DFT results

According to HSE06 ΔSCF on r2SCAN+rVV10 geometries, a surface Hf atom (bonded to 4 O and 4 F; 2.7 Å below the adsorbate-free surface's top heavy atom; one of 3 alike) beside intact adsorbed aniline on fluorinated ($\bar{1}$11) facet of m-HfO$_{2}$ (θ_F = 18.3 nm⁻²) (coverage 0.76 per nm²) (remark: its lab check passed, but had no case like this; the surface is metastable, as it has a lower form; a bond of the surface opens; less sure for a transition metal in a compound) has a Hf 4f7/2 relative binding energy (substrate line set to zero) of 0.90 eV.
At the PBEsol ΔSCF on r2SCAN+rVV10 geometries level, a Hf atom (in C6H17HfN2; bonded to H and 2 N, and to 2 O of the surface) of the adsorbed product of the step O-Hf(NEtMe)3* + H2 → O-HfH(NEtMe)2* + HNEtMe (earlier: Hf(NEtMe)4 binds at O-H and loses NEtMe as HNEtMe) on α-cristobalite SiO$_{2}$(101) slab with single (Q3) silanols at a coverage of 4.9 nm⁻² (coverage 0.61 per nm²) (remark: not checked against measurements; the product may have lower forms; less sure for a transition metal in a compound) shows a Hf 4f7/2 binding energy minus that of Hf coordinated to 4 N in gas-phase TEMAHf of 0.80 eV.
At the HSE06 ΔSCF on r2SCAN+rVV10 geometries level, a Hf atom (in C2H11AlHfN3; bonded to 3 N, and to 4 N of the surface) of the adsorbed product of the step Hf-N-H* + AlMe3 → Hf-N-AlMe2* + CH4 (earlier: HfCl4 binds at N-H and loses Cl as HCl, then NH3 replaces the grafted group's Cl with NH2, releasing HCl (three times)) on β-Si$_{3}$N$_{4}$(0001) termination carrying 6.0 NH$_{2}$ + 6.0 NH per nm² (coverage 0.67 per nm²) (remark: not checked against measurements; the product may have lower forms; less sure for a transition metal in a compound) shows a hafnium 4f7/2 core-electron binding energy shift (ΔCEBE) from Hf bonded to 4 Cl in gaseous HfCl$_{4}$ of -5.22 eV.